DFT results

## one Ar atom on free-standing monolayer 1H-WS2 with a vacancy of one W and three of its S neighbours (cut from the upper face)
r2SCAN+rVV10 results
remark: the defect has reconstructed, with an atom moved to another site
ΔZPE at the permeation transition state relative to the gas phase: 0.027 eV